First-principles data

With RPBE, we obtain for a Si dangling bond (backed by two Si and one O) near the interface of HfO2/SiO2 on Si(001) (0.6 Å into the Si from interface 1, the upper (001) face of Si against SiO2, total charge 0, reaction: Si-H + H2O → Si-OH + H2) (remark: one path at one site in one model; not checked against measurements) an initial-state energy relative to the isolated neutral passivated site and gas-phase H₂O of -0.98 eV and a transition-state energy ETS referenced to the isolated neutral passivated dangling bond and H₂O(g) of 2.12 eV.
With HISS, we obtain for a near-interface dangling-bond defect on a Si atom bonded to three O atoms, in SiO₂ on the polar (0001)/(000-1) surfaces of 4H-SiC (4.6 Å into the amorphous SiO2 from interface 1, the Si face, (0001), of 4H-SiC against SiO2, total charge 0, reaction: Si-F + H2O → Si-OH + HF) (remark: one path at one site in one model; the bonds that change differ from those named; an end point may not be fully relaxed; not checked against measurements) an initial-state energy relative to the isolated neutral passivated site and gas-phase H₂O of -0.15 eV, a transition-state energy ETS referenced to the isolated neutral passivated dangling bond and H₂O(g) of 1.51 eV and a product-state energy referenced to the isolated neutral passivated defect and gaseous H₂O of 0.26 eV.
With RPBE, we obtain for a near-interface Ge dangling bond with three Ge back-bonds at GeO₂/Ge(001) (0.9 Å into the Ge from interface 1, total charge 0, reaction: Ge-H + H2O → Ge-OH + H2) (remark: one path at one site in one model; not checked against measurements) an initial-state energy relative to the isolated neutral passivated site and gas-phase H₂O of 0.46 eV and a transition-state energy ETS referenced to the isolated neutral passivated dangling bond and H₂O(g) of 2.21 eV.
With DFT-HSE06, we obtain for an undercoordinated Si atom (two bonds to O, one to Si, one dangling) near the boundary between SiO₂ and the (110) surface of Si₀.₇₅Ge₀.₂₅ strained to a Si substrate (1.4 Å into the amorphous SiO2 from interface 1, total charge 0, reaction: Si-H + H2O → Si-OH + H2) (remark: one path at one site in one model; not checked against measurements) an initial-state energy relative to the isolated neutral passivated site and gas-phase H₂O of -0.22 eV and a transition-state energy ETS referenced to the isolated neutral passivated dangling bond and H₂O(g) of 1.51 eV.
Calculations on Si dangling-bond defect of the N_2O≡Si type near the interface of Si₂N₂O on Si(001) (3.4 Å into the amorphous Si2N2O from interface 2, total charge 0, reaction: Si-H + H2O → Si-OH + H2) with DFT-HSE06 (remark: one path at one site in one model; not checked against measurements) yield an initial-state energy relative to the isolated neutral passivated site and gas-phase H₂O of 0.54 eV, a transition-state energy ETS referenced to the isolated neutral passivated dangling bond and H₂O(g) of 2.43 eV and a product-state energy referenced to the isolated neutral passivated defect and gaseous H₂O of 0.10 eV.
With r²SCAN+rVV10, we obtain for the Si dangling bond with one Ge, one O and one Si neighbour near the interface of HfO₂/SiO₂ on (001)-oriented Si₀.₇₅Ge₀.₂₅ strained to Si (0.6 Å into the Si0.75Ge0.25 from interface 1, the upper (001) face of Si0.75Ge0.25 against SiO2, total charge 0, reaction: Si-H + H2O → Si-OH + H2) (remark: one path at one site in one model; not checked against measurements) an initial-state energy relative to the isolated neutral passivated site and gas-phase H₂O of -1.84 eV and a transition-state energy ETS referenced to the isolated neutral passivated dangling bond and H₂O(g) of 1.48 eV.